a regular Si-O bond near the interface of SiO2 on Si0.75Ge0.25(001) strained to Si, 0.6 Å into the Si0.75Ge0.25 from interface 1, total charge 0, reaction: Si-O + HF → Si-F + H-O / DFT-r2SCAN (remark: one path at one site in one model; not checked against measurements) / initial-state energy, E_IS, with the lone neutral site and HF in the gas phase as the energy zero: -0.04 eV / apparent reaction barrier measured from the isolated neutral site and gaseous HF: 1.01 eV / FS energy referenced to the separated reactants, neutral site and gas-phase HF: 0.64 eV